Calculated properties

cyclo-CCH(O)CH₂CH₂CCHCH₂CH₂ adsorption structure on Ir(100)
functional: r2SCAN+rVV10//rev-vdW-DF2
remark: the same calculation in rev-vdW-DF2 missed its lab check; some starts fell apart, so it may be short-lived
formation energy relative to H₂O(g), CH₄(g) and H₂(g): 6.50 eV